compound  space group  system  method  remark  result
FeTi₂Si₂  C2/m, No. 12  -  AM05  doubtful: the average over energy may be far from the value at the Fermi level itself, and can even change the other way  electronic density of states near the Fermi level (within about 0.4 eV) 0.688 states/eV per atom
FePtPdNi₅  P4/mmm, No. 123  -  PBEsol  -  electronic density of states near the Fermi level (within about 0.4 eV) 1.165 states/eV per atom; near-EF spin polarization -43.25 %; maximum local spin moment 2.865 Bohr magnetons
MnFe₃B₄  Pmm2, No. 25  neutral manganese-on-iron antisite (site 2 of 3), periodic cell with 32 atoms  r2SCAN  -  electronic density of states near the Fermi level (within about 0.4 eV) 0.403 states/eV per atom; near-EF spin polarization -29.85 %; M_tot per cell 33.51 Bohr magnetons; maximum local spin moment 2.511 Bohr magnetons
GdRu₃B₂  P6/mmm, No. 191  -  PBEsol+U  -  electronic density of states near the Fermi level (within about 0.4 eV) 0.693 states/eV per atom; near-EF spin polarization 5.80 %; maximum local spin moment 6.928 Bohr magnetons
ZrAu  P4/nmm, No. 129  indium-for-gold substitution, site fraction 1/16  HSE06  -  electronic density of states near the Fermi level (within about 0.4 eV) 0.404 states/eV per atom
BaCu2In  R-3m  -  BEEF-vdW  -  electronic density of states near the Fermi level (within about 0.4 eV) 0.548 states/eV per atom
WCoPt2  I4/mmm  Zr substituting for W, 1 in 9  PBEsol  -  electronic density of states near the Fermi level (within about 0.4 eV) 0.971 states/eV per atom; near-EF spin polarization -27.27 %; M_tot per cell 5.891 Bohr magnetons; maximum local spin moment 1.068 Bohr magnetons
Zr₈CN₇  P4/mmm, No. 123  neutral oxygen at an interstitial site, periodic cell with 32 atoms  HSEsol  -  electronic density of states near the Fermi level (within about 0.4 eV) 0.221 states/eV per atom
TiMoNi₂Al₄  Pmm2, No. 25  -  SG4  -  electronic density of states near the Fermi level (within about 0.4 eV) 0.673 states/eV per atom
VMoO5  P4/n  Nb substituting for Mo, 1 in 4  PBEsol  -  electronic density of states near the Fermi level (within about 0.4 eV) 0.252 states/eV per atom; M_tot per cell 0.000 Bohr magnetons; maximum local spin moment 0.000 Bohr magnetons
Ru₂Al₃  I4/mmm, No. 139  copper-for-ruthenium substitution, site fraction 1/10  r2SCAN  -  electronic density of states near the Fermi level (within about 0.4 eV) 0.253 states/eV per atom
Heusler LiRhGa₂  -  palladium-for-rhodium substitution, site fraction 1/8  r2SCAN  -  electronic density of states near the Fermi level (within about 0.4 eV) 0.350 states/eV per atom
Ru4Rh5  I4/mmm  Pd substituting for Rh (next to 8 Rh and 4 Ru), 1 in 15  HSEsol  -  electronic density of states near the Fermi level (within about 0.4 eV) 0.678 states/eV per atom
Nb₄ZnSnC₂  P6̄m2, No. 187  neutral missing carbon atom, periodic cell with 32 atoms  r2SCAN  -  electronic density of states near the Fermi level (within about 0.4 eV) 0.547 states/eV per atom
Bi2Te3-type In₂Te₃  R3̄m, No. 166  antimony-for-indium substitution, site fraction 1/14  r2SCAN+SOC  doubtful: the cells may differ in a second way, such as a distortion that only some of them made, so their differences needn't come from the stated change  electronic density of states near the Fermi level (within about 0.4 eV) 0.138 states/eV per atom
Sr2MgRh4Ge3  P-4m2  neutral Ge vacancy (5-fold site), 30-atom cell  r2SCAN  -  electronic density of states near the Fermi level (within about 0.4 eV) 0.397 states/eV per atom
TiTaNb₂Co₈  P4̄m2, No. 115  -  r2SCAN  -  electronic density of states near the Fermi level (within about 0.4 eV) 1.092 states/eV per atom; near-EF spin polarization 3.47 %
TiRh₄Zn₂Ge  P4/mmm, No. 123  neutral missing zinc atom (site 1 of 2), periodic cell with 32 atoms  r2SCAN  -  electronic density of states near the Fermi level (within about 0.4 eV) 0.239 states/eV per atom
La2Cu9Mn3P7  P-6  Sb substituting for P (next to 3 Cu and 6 Mn), 1 in 14  r2SCAN  not the ground state  electronic density of states near the Fermi level (within about 0.4 eV) 0.223 states/eV per atom; near-EF spin polarization -12.96 %; M_tot per cell 28.37 Bohr magnetons; maximum local spin moment 4.141 Bohr magnetons
TiW3N4  Imm2  -  HSE06  -  electronic density of states near the Fermi level (within about 0.4 eV) 0.328 states/eV per atom
tetragonal rutile VO₂  -  selenium-for-oxygen substitution, site fraction 1/16  PBEsol  -  electronic density of states near the Fermi level (within about 0.4 eV) 0.501 states/eV per atom; near-EF spin polarization 37.82 %; M_tot per cell 3.785 Bohr magnetons; maximum local spin moment 1.034 Bohr magnetons
Pb2TiNbO6  Fm-3m  -  r2SCAN+SOC  -  electronic density of states near the Fermi level (within about 0.4 eV) 0.330 states/eV per atom
AlB2-type TaB2  P6/mmm  Sb substituting for Ta, 12.5% Sb  HSE06  -  electronic density of states near the Fermi level (within about 0.4 eV) 0.278 states/eV per atom
ordered W₂MoZr₀.₅Ti₀.₅S₈  Amm2, No. 38  -  rev-vdW-DF2  -  electronic density of states near the Fermi level (within about 0.4 eV) 0.293 states/eV per atom; energy of mixing ΔE_mix (reference states: W₂TiMoS₈ and W₂ZrMoS₈, both in space group Pmm2) 0.782 meV/atom
Sc₂PdCu₂  P4/mbm, No. 127  -  r2SCAN  -  electronic density of states near the Fermi level (within about 0.4 eV) 0.730 states/eV per atom
VCo2Si3  R3m  Fe substituting for Co (next to 5 Si and 3 V), 1 in 8  HSE06  -  electronic density of states near the Fermi level (within about 0.4 eV) 0.347 states/eV per atom
Ti₇As₂S₂  Imm2, No. 44  chlorine-for-sulfur substitution, site fraction 1/6  HSE06  -  electronic density of states near the Fermi level (within about 0.4 eV) 0.428 states/eV per atom
Hf3Zr3Ti2N8  Cm  neutral Zr vacancy (site 2 of 3), 48-atom cell  r2SCAN+D3(BJ)-ATM  -  electronic density of states near the Fermi level (within about 0.4 eV) 0.313 states/eV per atom
PtTeSe₄  C2/m, No. 12  phosphorus-for-selenium substitution (2-fold site), site fraction 1/24  rVV10  -  electronic density of states near the Fermi level (within about 0.4 eV) 0.377 states/eV per atom
Ca₂ScAl₂Se₆  C2, No. 5  -  AM05  -  electronic density of states near the Fermi level (within about 0.4 eV) 0.332 states/eV per atom
CaPt₃P  I4mm, No. 107  -  PBEsol  -  electronic density of states near the Fermi level (within about 0.4 eV) 0.470 states/eV per atom
Hf₂Pd₉Bi  P4/mmm, No. 123  neutral carbon at an interstitial site, periodic cell with 24 atoms  r2SCAN  -  electronic density of states near the Fermi level (within about 0.4 eV) 0.402 states/eV per atom